Within r2SCAN, Mg4Ir2B3 (C2/m) is found to have an E_form of -0.4 eV/atom.

EuFrO2 (P63/mmc) was studied in r2SCAN, where its E_form equals -2.4 eV/atom.

K2LaPuS4 (P2/m) was studied in r²SCAN+rVV10, where its E_form equals -2.1 eV/atom.

Ce3N4 (R-3m) was studied in r2SCAN, where its E_form equals -1.6 eV/atom.

Al2AuBr8Cs (R-3) was studied in r²SCAN+rVV10, where its E_form equals -1.2 eV/atom.

Within r2SCAN, Al2Pd9Zr (P4/mmm) is found to have an E_form of -0.7 eV/atom.

Within r²SCAN+rVV10, Na4NpSb3Te8 (R-3m) is found to have an E_form of -0.7 eV/atom.

BiBrSr4Te2 (I4/mmm) was studied in r²SCAN+rVV10, where its E_form equals -1.8 eV/atom.

Within r2SCAN, Co8MnSc3 (R3m) is found to have an E_form of -0.3 eV/atom.

Within r2SCAN, Ca2ZnIn5 (I4/mmm) is found to have an E_form of -0.3 eV/atom.

Au7NiZn4 (P-1) was studied in r2SCAN, where its E_form equals -0.1 eV/atom.

As3Ba2Cu (Fmmm) was studied in r²SCAN+rVV10, where its E_form equals -0.9 eV/atom.

Ba2Pd3Zn (Pmm2) was studied in r2SCAN, where its E_form equals -0.5 eV/atom.

Within r2SCAN, CuIrNiS4 (Imma) is found to have an E_form of -0.5 eV/atom.

Within r²SCAN+rVV10, I5PY4 (C2/m) is found to have an E_form of -1.6 eV/atom.

Within r2SCAN, Ga2Ti6Zn (C2/m) is found to have an E_form of -0.3 eV/atom.

CMgTiZr2 (P4/mmm) was studied in r2SCAN, where its E_form equals -0.4 eV/atom.

Within r²SCAN+U, infinite-layer FeO2Sr is found to have an E_form of -2.3 eV/atom.

Within r2SCAN, AgBCaNi3 (P6/mmm) is found to have an E_form of -0.3 eV/atom.

Within r2SCAN, La2Y4Sn3O2 (I4/mmm) is found to have an E_form of -1.7 eV/atom.

Within r²SCAN+U, ordered K0.5Na0.5W0.75Mo0.25O3 (Amm2) is found to have an E_form of -2.2 eV/atom.

Ho3Ga5O12 (Ia-3d) was studied in r2SCAN, where its E_form equals -2.8 eV/atom.

ordered Cs0.5Na0.5BBr4 (P-3) was studied in r²SCAN+rVV10, where its E_form equals -1.0 eV/atom.

Within r2SCAN, AgCo6Sc12 (Im-3) is found to have an E_form of -0.2 eV/atom.